First-principles data

SiGeO4 (space group I-4) | GW (G0W0 from HSE06) | computed band gap 8.82 eV
BaAu₂HfS₄ (space group I222) | r2SCAN | electron effective mass 0.54 mₑ